- amorphous In-Ga oxide (In:Ga = 1:1), O atom (bonded to 3 Ga; 2.96 Å from the defect) at an O vacancy holding two H (charge 0; as two H on metals; the missing O was bonded to 1 In and 2 Ga; nearest metals Ga at 1.9 Å, Ga at 2.0 Å, In at 2.2 Å, In at 3.2 Å and Ga at 3.2 Å): r2SCAN (remark: not checked against measurements; a learned potential made the glass; with the core hole its sign may differ) ΔE_B(O 1s, initial state) with respect to the pristine-film O average 0.42 eV, ΔE_B(O 1s, initial state) with respect to the same site in the defect-free cell -0.05 eV
- gaseous SF4Br⁻, singlet, anion of: bromotetrafluorosulfur: ωB97X-D3(BJ) largest fluorine–sulfur–fluorine bond angle 171 degrees
- CaF2-type cobalt disilicide, Co-vacancy-assisted migration of Co-site Ti, path: the lowest for long-range travel: RPBE (remark: not checked against measurements) E_m 2.62 eV, migration volume (positive if pressure raises the barrier) 6.9 Å³, biaxial strain sensitivity of the activation energy for migration, (001) plane, tension positive, signed minimum over orientations -185 meV/%, maximum ∂E_m/∂ε_biax over orientations, (001) plane, tensile strain positive 65 meV/%, minimum strain derivative of the migration barrier over orientations, uniaxial stress along [100] (tensile strain positive) -91 meV/%, upper limit over orientations of the slope of hopping barrier versus tensile strain, uniaxial loading along [100] 63 meV/%
- gas-phase proton-transfer reaction GaF₃ + HI → GaF₂I + HF: collision theory for hard spheres 5 Å across (remark: not checked against measurements; no saddle was found, and the real rate may be far lower) log10 of an upper limit on the rate constant (cm³ molecule⁻¹ s⁻¹) at 100 °C in the high-pressure limit -9.6, log10 of an upper limit on the rate constant (cm³ molecule⁻¹ s⁻¹) at 200 °C in the high-pressure limit -9.5, log10 of an upper limit on the rate constant (cm³ molecule⁻¹ s⁻¹) at 300 °C in the high-pressure limit -9.5, log10 of an upper limit on the rate constant (cm³ molecule⁻¹ s⁻¹) at 400 °C in the high-pressure limit -9.4
- vertical heterojunction of single-layer MoSe₂ over single-layer WSe₂ in parallel AbA CaC stacking, anions in capital letters, lowest plane first, strained to remove the lattice mismatch, gate-doped equally from both sides, carrier distribution at 300 K, atoms not allowed to move: rev-vdW-DF2 with spin-orbit coupling (remark: not checked against measurements) carrier density in layer 1 from the bottom normalized to the total of 0.3×10¹³ electrons/cm² 0.26, carrier density in layer 2 from the bottom normalized to the total of 0.3×10¹³ electrons/cm² 0.74, carrier density in layer 1 from the bottom normalized to the total of 1×10¹³ electrons/cm² 0.27, carrier density in layer 2 from the bottom normalized to the total of 1×10¹³ electrons/cm² 0.73, carrier density in layer 1 from the bottom normalized to the total of 3×10¹³ electrons/cm² 0.31, carrier density in layer 2 from the bottom normalized to the total of 3×10¹³ electrons/cm² 0.69
- near-interface O vacancy in interface model 2 of SiO₂ on Si(001), 1.4 Å into the amorphous SiO2 from interface 1, total charge 0, reaction: Si-Si + H2O → Si-OH + H-Si: r2SCAN+rVV10 + transition-state theory with a kT/h prefactor (remark: one path at one site in one model; the reactants have a lower arrangement; not checked against measurements) log₁₀ of the forward reaction rate (s⁻¹) including zero-point energy at 125 °C -3.2, log₁₀ of the forward reaction rate (s⁻¹) including zero-point energy at 400 °C 3.6
- pristine W(110), bis(ethylcyclopentadienyl)ruthenium adsorbed on a full inhibitor layer of trimethoxy(propyl)silane (bound by Si(nPr)(OMe)3 → SiC5H13O2* + CH2O* + ½ H2; 2.0 per nm²), less one molecule per cell,, 1.48 nm² supercell: r2SCAN+rVV10 (remark: not checked against measurements; the reference layer relaxed to a lower form) adsorption energy for molecular (undissociated) adsorption, negative if favourable -1.87 eV
- the gas-phase dissociation CuS → Cu + S: r2SCAN-D4//ωB97X-D3(BJ) (remark: not checked against measurements) bond dissociation energy (BDE) at 0 K 3.18 eV
- unsupported 6-cation-layer (001) slab cleaved from ferroelectric o-HfO₂ (Pca21), polar axis: c, cell: 1x2 (52 Å²), adsorbates: OH⁻ (positive face) and H⁺ (negative face), pairs per cell: 3: PBEsol on r2SCAN+rVV10 geometries (remark: not checked against measurements; includes the effect of the field from its faces' net charge; rough, as the bare film leaves this phase) total-energy change per pair of compensating surface charges, relative to the bare film, with H₂O consumed (negative if favored) -1.538 eV
- a-SiO₂ (4.1 OH/nm²), C atom (in C4H10AlO; bonded to H, O and 2 C) of reacted AlMe2(OiPr) (split into C4H10AlO (on O) and CH3 (on Si)), adsorbate coverage of 0.69 per nm²: PBEsol ΔSCF on r2SCAN+rVV10 geometries (remark: its lab check passed, but had no case like this; one small patch, and a learned potential made the glass; the surface is metastable, as it has a lower form; other products may be lower) C 1s binding energy (referenced to the vacuum level of the adsorbate-free surface, calibrated to one measured line) 292.14 eV
- corundum (aluminum oxide), H–Mg defect pair (Hᵢ–Mg_Al), charge +1, spin 1/2, about C1 symmetry, nucleus: Al with 6 O at 1.84 to 2.05 Å, 1.99 Å from the atom with the most spin: HSE06 (remark: this charge is never the stable one; the sign means little, as η is near 1) quadrupole coupling constant C_Q(²⁷Al) -5.77 MHz, asymmetry of the EFG tensor 0.90
- single Ta atom on freestanding 1T-ZrS₂ monolayer with two S vacancies at nearest sites on opposite faces, adsorbed state, 46-atom supercell of the sheet: r2SCAN+rVV10 HOMO level, with the atom-side vacuum level as zero -5.22 eV, ε_LUMO relative to E_vac on the atom's side -5.07 eV